At the DD-r2SCANH with spin-orbit coupling level, Ca2ScNbO6 (space group R3) shows a computed bandgap energy of 6.05 eV. At the hybrid DFT (HSE06) level, Ca2Si (space group Fm-3m) shows a computed bandgap energy of 1.03 eV. Measurements on Ca2Si (Pnma) find a band gap of 0.9 eV (298 K, from conductivity slope or optical absorption edge, not stated which). At the r2SCAN+rVV10 level, CsTh2Se6 (space group Immm) shows a computed bandgap energy of 0.00 eV. At the DFT (r2SCAN) level, LiBaPt (space group P-6m2) shows a computed bandgap energy of 0.00 eV. According to hybrid DFT (HSE06), KAuTe (space group Pmma) has a computed bandgap energy of 2.11 eV. According to hybrid DFT (HSE06), Li2CaGeO4 (space group I-42m) has a computed bandgap energy of 6.22 eV. According to G0W0 with spin-orbit coupling, RhTe6Br3 (space group R-3c) has a computed bandgap energy of 1.50 eV. At the hybrid DFT (HSE06) level, LiZnAsO4·H2O (space group Pna2_1) shows a computed bandgap energy of 5.36 eV. At the hybrid DFT (HSE06) level, ordered K0.5Na0.5HgF3 (space group R3) shows a computed bandgap energy of 3.13 eV. According to hybrid DFT (HSE06), gamma-Ca2GeO4 has a computed bandgap energy of 5.46 eV. According to r2SCAN+rVV10, ZrRuSi (space group P-62m) has a computed bandgap energy of 0.00 eV. In experiments on it, the band gap is 0 eV (Fe2P type, a metal, no gap). At the r2SCAN+rVV10 level, LiSr2CuH6 (space group Fm-3m) shows a computed bandgap energy of 0.97 eV.